Simulation summary

We ran r2SCAN+rVV10 on Sn(NMe2)4 adsorbed on TiN(111), with a full layer of O in the places of the next N, and H on one O in three (adsorbed without dissociation, 1.08/nm²) (remark: an idealized termination; at best metastable, as a reacted form is lower in r2SCAN+rVV10) and found that its shortest non-bonded adsorbate H to surface Ti distance is 3.21 angstrom.